GGA-PBEsol predicts that rhombohedral Cd₂AsI (space group R3m) has a V/N of 32.7 A^3/atom.

PBE+D3(BJ) gives orthorhombic BiSbSe₂I₂ (space group Pmc2₁) an electron effective mass m* of 0.26 m_0.

r²SCAN+SOC gives the (110) surface plane of cubic TlBi (space group F4̄3m) (d_slab = 9.7 Å) (remark: doubtful: the cells may differ in a second way, such as a distortion that only some of them made, so their differences needn't come from the stated change) a density of states N(E) averaged over approximately E_F ± 0.2 eV of 0.142 states/eV per atom.

GGA-PBEsol gives the (112̄0) surface plane of trigonal Si₃Ge₂Sn (space group P3m1) (slab thickness 4.0 Å, H-passivated) a distance between the slab's top and bottom atomic planes, not counting H of 2.145 angstrom and a d_min (non-H atoms only) of 2.345 angstrom.

GGA-PBEsol predicts that orthorhombic V₂NbWO₈ (space group Imm2) (remark: doubtful) has a largest local spin magnetic moment μ_spin of 1.290 μ_B.

vdW-DF-C09 predicts that monoclinic Zr₂NiZnAl₂ (space group C2/m) (remark: doubtful: it includes the strain energy of another functional's geometry) has a heat of formation of -0.42 eV/atom.

GGA-PBE predicts that the (010) surface plane of triclinic Cu₂Al₅ (space group P1̄) (d_slab = 5.7 Å) has a workfunction of 4.17 eV.

mBJ predicts that tetragonal ordered ZrSn₀.₅Ge₀.₅O₄ (space group I4̄2m) has a hole effective mass (harmonic mean over directions) of 2.362 m_0.